At the r2SCAN+rVV10 level, the point defect Ru<sub>Ti</sub> in H-phase Ti<sub>2</sub>AlC (1 in 16) shows a density of states within about 0.4 eV of the Fermi level of 0.425 states/eV per atom. At the HSE06 level, SrMg<sub>2</sub>Sn<sub>2</sub> (P4/nmm) shows a density of states within about 0.4 eV of the Fermi level of 0.188 states/eV per atom. According to PBEsol, RbMnVBr<sub>6</sub> (P312) has a density of states within about 0.4 eV of the Fermi level of 0.485 states/eV per atom, a spin polarisation near the Fermi level of 100 % and a largest spin moment on one atom of 4.375 μB. According to PBEsol, Ca<sub>2</sub>TiIr<sub>3</sub> (P6<sub>3</sub>/mmc) has a density of states within about 0.4 eV of the Fermi level of 0.697 states/eV per atom. At the r2SCAN+SOC level, VCoNi<sub>3</sub>Si<sub>7</sub> (Amm2) shows a density of states within about 0.4 eV of the Fermi level of 0.343 states/eV per atom. At the WC level, the neutral point defect V<sub>As</sub> in ZnMnAsO (P4/nmm) (32-atom cell) shows a density of states within about 0.4 eV of the Fermi level of 0.257 states/eV per atom and a largest spin moment on one atom of 4.225 μB. According to HSE06, the point defect Bi<sub>Pb</sub> in La<sub>5</sub>Pb<sub>3</sub>S (P6<sub>3</sub>/mcm) (1 in 12) has a density of states within about 0.4 eV of the Fermi level of 0.530 states/eV per atom. According to r2SCAN, the neutral point defect Ti<sub>Zn</sub> in Ti<sub>3</sub>ZnN (Pm-3m) (35-atom cell) has a density of states within about 0.4 eV of the Fermi level of 0.675 states/eV per atom.